{"compound": "Tm₂MgGe₂", "space_group": "P4/mbm", "method": "r2SCAN meta-GGA", "elastic modulus c11 [GPa]": 146, "elastic modulus c12 [GPa]": 45.9, "elastic modulus c13 [GPa]": 52.3, "elastic modulus c33 [GPa]": 153, "elastic modulus c44 [GPa]": 81.9, "elastic modulus c66 [GPa]": 74.1}
{"compound": "AgMgP₂O₇", "space_group": "C2", "method": "r2SCAN meta-GGA", "elastic modulus c11 [GPa]": 179, "elastic modulus c12 [GPa]": 54.0, "elastic modulus c13 [GPa]": 77.9, "elastic modulus c22 [GPa]": 211, "elastic modulus c23 [GPa]": 109, "elastic modulus c33 [GPa]": 190}
{"compound": "Nb₄PdIn", "space_group": "Cmmm", "method": "r2SCAN meta-GGA", "elastic modulus c11 [GPa]": 227, "elastic modulus c12 [GPa]": 119, "elastic modulus c13 [GPa]": 145, "elastic modulus c22 [GPa]": 274, "elastic modulus c23 [GPa]": 103, "elastic modulus c33 [GPa]": 245}
{"compound": "VRhPd", "space_group": "Cmcm", "method": "r2SCAN meta-GGA", "elastic modulus c44 [GPa]": 37.3, "elastic modulus c55 [GPa]": 94.5, "elastic modulus c66 [GPa]": 93.8}
{"compound": "Ca2MnTaO6", "space_group": "P-1", "method": "r2SCAN+U", "elastic modulus c24 [GPa]": -2.6, "elastic modulus c25 [GPa]": -0.4, "elastic modulus c26 [GPa]": -25.5, "elastic modulus c34 [GPa]": -8.9, "elastic modulus c35 [GPa]": -3.9, "elastic modulus c36 [GPa]": -6.1}
{"compound": "Cs₂NbF₆", "space_group": "P-3m1", "method": "r2SCAN meta-GGA", "elastic modulus c11 [GPa]": 43.5, "elastic modulus c12 [GPa]": 21.1, "elastic modulus c13 [GPa]": 18.4, "elastic modulus c33 [GPa]": 33.7, "elastic modulus c44 [GPa]": 14.7, "elastic modulus c14 [GPa]": -2.5}
{"compound": "CuAu₂Zn", "space_group": "I4/mmm", "method": "r2SCAN meta-GGA", "elastic modulus c11 [GPa]": 212, "elastic modulus c12 [GPa]": 80.8, "elastic modulus c13 [GPa]": 146, "elastic modulus c33 [GPa]": 154, "elastic modulus c44 [GPa]": 61.8, "elastic modulus c66 [GPa]": -0.4}
{"compound": "Ca3Ag2", "space_group": "P4/mbm", "method": "r2SCAN meta-GGA", "elastic modulus c11 [GPa]": 51.4, "elastic modulus c12 [GPa]": 24.6, "elastic modulus c13 [GPa]": 29.0, "elastic modulus c33 [GPa]": 42.0, "elastic modulus c44 [GPa]": 18.2, "elastic modulus c66 [GPa]": 14.5}
{"compound": "SrPtAuAl₅", "space_group": "Imm2", "method": "r2SCAN meta-GGA", "elastic modulus c44 [GPa]": 50.0, "elastic modulus c55 [GPa]": 54.2, "elastic modulus c66 [GPa]": 63.1}
{"compound": "AgCu₂Cl₆", "space_group": "P-1", "method": "r2SCAN+rVV10", "elastic modulus c11 [GPa]": 38.1, "elastic modulus c12 [GPa]": 14.8, "elastic modulus c13 [GPa]": 12.4, "elastic modulus c22 [GPa]": 40.0, "elastic modulus c23 [GPa]": 18.1, "elastic modulus c33 [GPa]": 51.5}
{"compound": "fcc aluminium", "method": "r2SCAN meta-GGA", "elastic modulus c11 [GPa]": 144, "elastic modulus c12 [GPa]": 68.1, "elastic modulus c44 [GPa]": 47.4, "experiment": "C11 = 108 GPa (fcc), C12 = 62 GPa (fcc), C44 = 28 GPa (single crystal, 300 K)"}
{"compound": "C14H34B18CoOS4", "space_group": "P1", "method": "r2SCAN+rVV10", "elastic modulus c44 [GPa]": 4.9, "elastic modulus c55 [GPa]": 6.5, "elastic modulus c66 [GPa]": 8.4, "elastic modulus c14 [GPa]": -0.8, "elastic modulus c15 [GPa]": -0.2, "elastic modulus c16 [GPa]": 2.2}
{"compound": "Co₂Ni", "space_group": "I4/mmm", "method": "r2SCAN meta-GGA", "elastic modulus c11 [GPa]": 400, "elastic modulus c12 [GPa]": 89.4, "elastic modulus c13 [GPa]": 164, "elastic modulus c33 [GPa]": 288, "elastic modulus c44 [GPa]": 152, "elastic modulus c66 [GPa]": 57.8}
{"compound": "double perovskite LiLa₂TaO₆", "method": "r2SCAN meta-GGA", "elastic modulus c11 [GPa]": 211, "elastic modulus c12 [GPa]": 63.1, "elastic modulus c13 [GPa]": 78.3, "elastic modulus c22 [GPa]": 134, "elastic modulus c23 [GPa]": 75.9, "elastic modulus c33 [GPa]": 167}
{"compound": "C7H18N2O6", "space_group": "P21", "method": "r2SCAN+rVV10", "elastic modulus c44 [GPa]": 10.1, "elastic modulus c55 [GPa]": 3.6, "elastic modulus c66 [GPa]": 4.8, "elastic modulus c15 [GPa]": 4.3, "elastic modulus c25 [GPa]": -0.8, "elastic modulus c35 [GPa]": -0.8}
{"compound": "Cr₂TiO₈", "space_group": "C2/c", "method": "r2SCAN+rVV10", "elastic modulus c11 [GPa]": 50.1, "elastic modulus c12 [GPa]": 12.1, "elastic modulus c13 [GPa]": 25.2, "elastic modulus c22 [GPa]": 15.5, "elastic modulus c23 [GPa]": 3.1, "elastic modulus c33 [GPa]": 44.5}